First-principles data

| compound | space group | case | method | remark | result |
|---|---|---|---|---|---|
| amorphous HfO2 with 6.7 OH per nm² | - | C atom (in C6H17HfN2O; bonded to 3 H and N; one of 2 alike) of the adsorbed product of the step O-Hf(NEtMe)3* + H2O → O-Hf(NEtMe)2(OH)* + HNEtMe (earlier: Hf(NEtMe)4 binds at O-H and loses NEtMe as HNEtMe), coverage 0.84 per nm² | PBEsol ΔSCF on r2SCAN+rVV10 geometries | not checked against measurements; one small patch, and a learned potential made the glass; the product may have lower forms | core-level C 1s binding-energy shift (relative to C bonded to 3 H and N in gaseous Hf(NEtMe)4, a mean over 4 such atoms) -1.16 eV |
| corundum (aluminum(III) oxide) | - | complex of substitutional C on the O site and substitutional Ca on the Al site, charge +1, atom: C with 2 O at 1.51 to 1.56 Å, 2 Al at 1.92 to 1.93 Å and 1 Ca at 2.46 Å, part of the defect | HSE06 ΔSCF on r2SCAN geometries | such values missed their lab check | core-level C 1s binding-energy shift (relative to C on Al's site at charge +1) -6.21 eV |
| SiO2/4H-SiC (polar faces) | - | C atom (bonded to 3 Si at 1.77 to 1.78 Å; 2.1 Å from the defect's centre; 5.9 Å into the 4H-SiC from the interface at the C face (000-1) of 4H-SiC) at a Si vacancy (charge -3; spin moment 1 μB; 3.8 Å into the 4H-SiC from the interface at the C face (000-1) of 4H-SiC) in a stack | PBEsol ΔSCF on HSE06 geometries | atoms' shifts narrowly missed their lab check; one small model of the interface; the mean of any spin-split line | core-level C 1s binding-energy shift (relative to the same atom without the defect) -2.89 eV |
| surface-hydroxylated m-ZrO2(-111) (4.5 OH_br/nm²) | - | C atom (in C12H10Co2O6; bonded to 3 C and Co) of reacted dicobalt hexacarbonyl tert-butylacetylene (rearranged), adsorbed at an areal density of 0.75/nm² | r2SCAN ΔSCF on r2SCAN+rVV10 geometries | not checked against measurements; other products may be lower | core-level C 1s binding-energy shift (relative to C bonded to 2 C and 2 Co in gaseous CCTBA) -0.51 eV; initial-state part of the C 1s shift (relative to C bonded to 2 C and 2 Co in gaseous CCTBA) 0.07 eV; final-state (screening) part of the C 1s shift (relative to C bonded to 2 C and 2 Co in gaseous CCTBA) -0.58 eV |
| clean Mo(110) | - | C atom (bonded to H and 2 C, and to 2 Mo of the surface; one of 3 alike) of intact adsorbed HfCp(NMe2)3, adsorbed at an areal density of 0.89/nm² | r2SCAN ΔSCF on r2SCAN+rVV10 geometries | not checked against measurements; partly dissociated, with a bond stretched by over 18% | core-level C 1s binding-energy shift (relative to C bonded to H, 2 C and Hf in gaseous HfCp(NMe2)3, after adding the adsorbate-free surface's work function) -1.19 eV; initial-state part of the C 1s shift (relative to C bonded to H, 2 C and Hf in gaseous HfCp(NMe2)3, after adding the adsorbate-free surface's work function) 1.47 eV; final-state (screening) part of the C 1s shift (relative to C bonded to H, 2 C and Hf in gaseous HfCp(NMe2)3, after adding the adsorbate-free surface's work function) -2.66 eV |
| Si0.5Ge0.5(100)-p(2×2) (clean, asymmetric-dimer model) | - | C atom (in CH3; bonded to 3 H, and to Si of the surface) of reacted InMe3 (split into CH3In (on Ge and Si), CH3 (on Ge) and CH3 (on Si)), adsorbed at an areal density of 0.82/nm² | HSE06 ΔSCF on r2SCAN+rVV10 geometries | not checked against measurements; one random arrangement of the alloy; other products may be lower | core-level C 1s binding-energy shift (relative to C bonded to 3 H and In in gaseous InMe3) -0.52 eV |
| bare W(110) | - | C atom (in C8H21N2Si; bonded to 3 H and C; one of 3 alike) of reacted SiH2(NEt2)2 (split into C8H21N2Si (on W) and H (on W)), coverage 0.67 per nm² | PBEsol ΔSCF on r2SCAN+rVV10 geometries | not checked against measurements; other products may be lower; the hole is probably overscreened in this small cell; a charge-transfer final state, so the main line may lie higher | core-level C 1s binding-energy shift (relative to C bonded to 3 H and C in gaseous SiH2(NEt2)2, after adding the adsorbate-free surface's work function) 0.24 eV |
| bare TiN(100) | - | C atom (bonded to 3 H and N; one of 8 alike) of intact adsorbed Zr(NMe2)4, coverage 0.86 per nm² | PBEsol ΔSCF on r2SCAN+rVV10 geometries | not checked against measurements; the hole is probably overscreened in this small cell | core-level C 1s binding-energy shift (relative to C bonded to 3 H and N in gaseous Zr(NMe2)4, a mean over 8 such atoms, after adding the adsorbate-free surface's work function) -1.52 eV |
| amorphous SiO2 with 4.1 F per nm² | - | C atom (bonded to 2 H, N and C) of intact adsorbed (3-aminopropyl)triethoxysilane, coverage 0.69 per nm² | r2SCAN ΔSCF on r2SCAN+rVV10 geometries | not checked against measurements; one small patch, and a learned potential made the glass; the surface is metastable, as it has a lower form | core-level C 1s binding-energy shift (relative to C bonded to 2 H, N and C in gaseous APTES) 0.95 eV; initial-state part of the C 1s shift (relative to C bonded to 2 H, N and C in gaseous APTES) 1.78 eV; final-state (screening) part of the C 1s shift (relative to C bonded to 2 H, N and C in gaseous APTES) -0.83 eV |
| HfZrO4 | Pc | C on O's site next to Ga on Hf's site, polar orthorhombic phase, Hf and Zr in alternate (001) planes, charge +3, on the O site with 2 Zr at 2.04 to 2.16 Å and 1 Hf at 2.13 Å, atom: C with 3 O at 1.41 to 1.44 Å, 1 Ga at 1.94 Å, 1 Hf at 2.82 Å and 1 Zr at 2.84 Å, part of the defect | HSE06 ΔSCF on r2SCAN geometries | such values missed their lab check | core-level C 1s binding-energy shift (relative to C on O's site at charge -2) 8.89 eV |
| hydroxylated β-Ga2O3(010) surface with 5.8 terminal and 5.8 bridging OH groups per nm² | - | C atom (in CH3O3S; bonded to 3 H and S) of the adsorbed product of the step OH* + MeSO3H → O3SMe* + H2O, adsorbed at an areal density of 0.73/nm² | r2SCAN ΔSCF on r2SCAN+rVV10 geometries | not checked against measurements; the product may have lower forms | core-level C 1s binding-energy shift (relative to C bonded to 3 H and S in gaseous MeSO3H) -1.44 eV; initial-state part of the C 1s shift (relative to C bonded to 3 H and S in gaseous MeSO3H) -0.40 eV; final-state (screening) part of the C 1s shift (relative to C bonded to 3 H and S in gaseous MeSO3H) -1.04 eV |
| bare Ta(110) | - | C atom (in CH3In; bonded to 3 H and In) of reacted InMe3 (split into CH3In (on Ta) and 2 × CH3 (on Ta)), coverage 0.81 per nm² | r2SCAN ΔSCF on r2SCAN+rVV10 geometries | not checked against measurements; other products may be lower; a charge-transfer final state, so the main line may lie higher | core-level C 1s binding-energy shift (relative to C bonded to 3 H and In in gaseous InMe3, after adding the adsorbate-free surface's work function) -0.86 eV; final-state (screening) part of the C 1s shift (relative to C bonded to 3 H and In in gaseous InMe3, after adding the adsorbate-free surface's work function) -2.03 eV |
| clean Ru(0001) | - | C atom (bonded to 2 H, N and C) of intact adsorbed HNEtMe, adsorbed at an areal density of 0.99/nm² | RPBE ΔSCF on r2SCAN+rVV10 geometries | not checked against measurements | core-level C 1s binding-energy shift (relative to C bonded to 2 H, N and C in gaseous HNEtMe, after adding the adsorbate-free surface's work function) -0.67 eV |
| bare Ge(100) in the p(2×2) buckled-dimer reconstruction | - | C atom (in CH3; bonded to 3 H, and to Ge of the surface) of the adsorbed product of the step InMe3 → InMe2* + Me*, adsorbed at an areal density of 0.78/nm² | HSE06 ΔSCF on r2SCAN+rVV10 geometries | not checked against measurements; the product may have lower forms | core-level C 1s binding-energy shift (relative to C bonded to 3 H and In in gaseous InMe3) -0.80 eV |
| clean Co(0001) | - | C atom (bonded to H, 2 C and Co; one of 2 alike) of intact adsorbed CoCp2, adsorbed at an areal density of 1.19/nm² | RPBE ΔSCF on r2SCAN+rVV10 geometries | not checked against measurements; partly dissociated, with a bond stretched by over 18%; at best metastable, as a reacted form is lower | core-level C 1s binding-energy shift (relative to C bonded to 4 H in gaseous CH4, after adding the adsorbate-free surface's work function) -2.01 eV |
| hydroxylated (001) face of anatase-phase TiO2 bearing 4.7 terminal OH groups per square nanometer | - | C atom (bonded to 2 H, O and C) of intact adsorbed EtOH, adsorbed at an areal density of 0.78/nm² | PBEsol ΔSCF on r2SCAN+rVV10 geometries | not checked against measurements; the real surface's full reconstruction is left out | core-level C 1s binding-energy shift (relative to C bonded to 2 H, O and C in gaseous EtOH) -0.13 eV |